First-principles data

r²SCAN gives Ba2LaPd9 in R-3m, rhombohedral a magnitude of e²qQ/h at the La site of 72.5 MHz and a highest NQR transition frequency for La of 15.5 MHz. r²SCAN gives Y2Ru2B2C in C2/m a stiffness coefficient c44 of 61.3 GPa, a stiffness coefficient c55 of 77.5 GPa, a stiffness coefficient c66 of 64.4 GPa, a stiffness coefficient c15 of 12.5 GPa, a stiffness coefficient c25 of 12.3 GPa and a stiffness coefficient c35 of -22.3 GPa. r²SCAN+rVV10 gives N2S3Cl2 (thiodithiazyl dichloride) in P21, monoclinic a theoretical Eg^dir of 1.98 eV. r²SCAN gives La3Rh6Bi5 in Pmmn, orthorhombic an unscreened plasma frequency of 2.19 eV, a Fermi velocity vF (rms) of 2.70 ×10⁵ m/s, a figure of merit ρ0λ of 30.4 ×10⁻¹⁶ Ω m², a min. plasma freq. of 1.84 eV, a maximum plasma frequency of 2.76 eV and a resistivity–mean free path product along the best axis of 21.2 ×10⁻¹⁶ Ω m². r²SCAN+rVV10 gives Cs5PS4Cl2 in Amm2 a minimum P–S interatomic distance of 2.05 angstrom, a minimum Cs–S interatomic distance of 3.35 angstrom and a minimum Cs–Cl interatomic distance of 3.41 angstrom. r²SCAN shifted to the HSE06 gap gives Sr2VN3 in C2/c, monoclinic an index of refraction for b-polarized light (589 nm) of 2.66, a refractive index n for 589 nm light polarised at 28° to the c axis of 2.68 and a principal refractive index at 589 nm (28° from a) of 2.75. r²SCAN predicts that La3Sc2Mg3 in Immm, orthorhombic has a worst-axis resistivity scaling figure of merit ρ0 × λ of 124 ×10⁻¹⁶ Ω m². r²SCAN gives Zr4CoP in P4/mcc, tetragonal a spectral width of the indefinite-permittivity range of 0.00 eV and an absorptive part ε2 of the interband dielectric function averaged from 800 to 2500 nm of 48.